Calculated properties

formula & symmetry & method & compression modulus [GPa] \\
\hline
CdAlSbSe & R3m & r2SCAN meta-GGA & 53 \\
GaCrO$_{3}$ & R$\bar{3}$ & r2SCAN meta-GGA & 235 \\
HfZrTi2P2 & Pmc21 & r2SCAN meta-GGA & 162 \\
Ti4CNS2 & P-3m1 & r2SCAN meta-GGA & 190 \\
MgBe$_{2}$As$_{2}$ & P$\bar{3}$m1 & r2SCAN meta-GGA & 82 \\
SrZnMoF7 & P21/c & r2SCAN meta-GGA & 42 \\
PdSe & P4$_{2}$/mmc & r2SCAN meta-GGA & 90 \\
Ti3OsB4 & Amm2 & DFT (PBEsol) & 259 \\
ZrNbSb & Pnma & r2SCAN meta-GGA & 143 \\
In$_{3}$Se$_{2}$S$_{2}$ & R$\bar{3}$m & r²SCAN+rVV10 & 42 \\
MgB & R$\bar{3}$m & r²SCAN+rVV10 & 96 \\
Heusler Fe$_{2}$CrAl & - & r2SCAN meta-GGA & 132 \\